DFT-PBEsol run on ZrYAs in I4/mmm, neutral Y_i defect, 30-atom cell, from the pure elements finished: E_f = 4.91 eV